With rev-vdW-DF2, we obtain for *MoH(CO) → *Mo(CO) + *H over Mo(110) a Mo-H bond length in the transition state (breaking bond) of 3.00 Å, a magnitude of the imaginary vibrational wavenumber at the saddle point, slab kept rigid of 693 1/cm, a net Bader charge of the adsorbate at the transition state of -1.11 e and a ZPE correction to the forward barrier of -0.05 eV.
With rev-vdW-DF2, we obtain for the reaction MoH2* + H* → MoH* + H2* on Si-terminated hexagonal MoSi2(10-11) (remark: the saddle is only one stage's, and another may be higher; DFT didn't follow the whole path) a Mo-H bond length in the transition state (breaking bond) of 1.80 Å, a H–H separation in the transition state for the incipient bond of 1.32 Å, a magnitude of the imaginary vibrational wavenumber at the saddle point, slab kept rigid of 689 1/cm, a net Bader charge of the adsorbate at the transition state of -0.11 e and a ZPE correction to the forward barrier of -0.06 eV.